Within DFT-r2SCAN, Mg3Zn3S2Te3Se (space group Cm) (+2% uniaxial strain along [010], other dimensions held) is found to have a calculated direct band gap of 2.054 eV.
Within DFT-PBEsol, ordered Sc0.5Al0.5N (space group P-4m2) is found to have a calculated direct band gap of 2.847 eV.
Within GLLB-SC, SrTiF6 (space group R-3m) is found to have a calculated direct band gap of 7.696 eV.
Within HISS+SOC, β-RbCuC2 is found to have a calculated direct band gap of 3.622 eV.
Li2H6PtO6 (space group P-3) (-2.25% biaxial strain in the (0001) plane, other dimensions held) was studied in rev-vdW-DF2, where its calculated direct band gap equals 2.818 eV.
GaBNAs (space group P-6m2) (at 1.5 GPa) was studied in HSE06+D3, where its calculated direct band gap equals 0.505 eV.
Within DFT-PBEsol, ordered Sc0.75In0.25N (space group I4/mmm) (+1% uniaxial strain along [001]) is found to have a calculated direct band gap of 0.638 eV.
Within DFT-HSE06, Ag2Ga2SeSTe2 (space group P1) is found to have a calculated direct band gap of 1.409 eV.
Ge4SnSSe4 (space group R3m) (+2.25% uniaxial strain along [1-100], other dimensions held) was studied in DFT-HSE06, where its calculated direct band gap equals 0.709 eV, its strain energy equals 3.451 meV per atom and its uniaxial stress (tension positive) equals 1.997 GPa.
Na2CaGeCl6 (space group R3) (-2.25% biaxial strain in the (0001) plane, other dimensions held) was studied in WC, where its calculated direct band gap equals 4.047 eV.
Ag2ZnPbS4 (space group I-42m) (at 3 GPa) was studied in DFT-HSE06 (remark: doubtful), where its calculated direct band gap equals 0.490 eV.
ScGaCO (space group R-3m) (on the lattice of ScAlCO) was studied in DFT-HSE06, where its calculated direct band gap equals 2.373 eV.
Within DFT-HSE06, MgCd3SeTe3 (space group P3m1) (+0.75% uniaxial strain along [11-20]) is found to have a calculated direct band gap of 1.389 eV, a strain energy of 0.232 meV per atom and a uniaxial stress (tension positive) of 0.297 GPa.
HgSbO2I (space group P2_1/m) was studied in PBEsol+SOC, where its calculated direct band gap equals 1.516 eV.
Within rSCAN, chalcostibite CuSbS2 (space group Pnma) (+2.4% biaxial strain in the (100) plane) is found to have a calculated direct band gap of 0.706 eV. Experiment gives unstrained CuSbS2 (Pnma) a smallest direct gap of 1.6 eV (300 K, optical absorption).
Within DFT-HSE06, Rb2NaInI4 (space group P2/m) is found to have a calculated direct band gap of 3.596 eV.